We ran vdW-DF3-opt2 on hexagonal YC₈ (P6/mmm) and found that its average volume per atom is 10.4 Å³/atom. When L12 PtPd₃ is calculated with HSE06, the D(E) averaged from about 0.2 eV below to about 0.2 eV above E_F is 1.300 states/eV per atom and the average v_F is 3.270 10⁵ m/s. When Na3LuBrCl5 (P1) is calculated with HSE06, the ΔE_f is -2.11 eV/atom. When monoclinic HfReSn₂S₈ (C2/m) is calculated with PBEsol, the average volume per atom is 22.3 Å³/atom.